First-principles data

We ran r2SCAN+rVV10 on the reaction F* + HfCp(NMe2)3 → NMe2* + Hf(C5H5)F(NMe2)2 (HfCp(NMe2)3 = (cyclopentadienyl)tris(dimethylamido)hafnium) on TiN(111) surface with 1 ML of F at the lattice positions of the next N layer (A = 0.93 nm² per cell) and found that its interatomic distance across the newly formed N–Ti bond in the relaxed product is 2.20 Å.